DFT results

Calculations on MnTa9Nb2S6 (space group Pma2) with r²SCAN+rVV10 yield a G-modulus of 72 GPa and a Young's modulus of elasticity of 186 GPa.
With r²SCAN, we obtain for TiMn₂GaC₂ (space group P6₃/mmc, hexagonal) a G-modulus of 116 GPa and a Young's modulus of elasticity of 283 GPa.
Calculations on ZrNbF6 (space group Fm-3m) with r²SCAN yield a G-modulus of 22 GPa and a Young's modulus of elasticity of 61 GPa.
Calculations on ScCrCAs (space group P6₃mc, hexagonal) with r²SCAN yield a G-modulus of 76.5 GPa and a Young's modulus of elasticity of 192 GPa.
Calculations on AgCuAl₂S₄ (space group Pc, monoclinic) with r²SCAN yield a G-modulus of 28 GPa and a Young's modulus of elasticity of 75 GPa.
Calculations on Nb₁₃V₂O₁₅ (space group P4/mmm, tetragonal) with r²SCAN yield a G-modulus of 149 GPa and a Young's modulus of elasticity of 372 GPa.
With r²SCAN, we obtain for MnNb₄Te₄ (space group P4/m, tetragonal) a G-modulus of 8 GPa and a Young's modulus of elasticity of 21 GPa.
Calculations on LuFe₂CrO₆ (space group P1, triclinic) with r²SCAN+U yield a G-modulus of 92 GPa and a Young's modulus of elasticity of 240 GPa.
With r²SCAN+rVV10, we obtain for TlPbOI (space group C2/m) a G-modulus of 11 GPa and a Young's modulus of elasticity of 29 GPa.
With PBEsol, we obtain for Ni₁₁Sb (space group P-3m1, trigonal) a G-modulus of 84 GPa and a Young's modulus of elasticity of 222 GPa.
With r²SCAN, we obtain for CrMoN₂ (space group Pmn2₁, orthorhombic) a G-modulus of 210.9 GPa and a Young's modulus of elasticity of 512 GPa.
With r²SCAN, we obtain for TaBeB (space group I4₁md, tetragonal) a G-modulus of 237 GPa and a Young's modulus of elasticity of 544 GPa.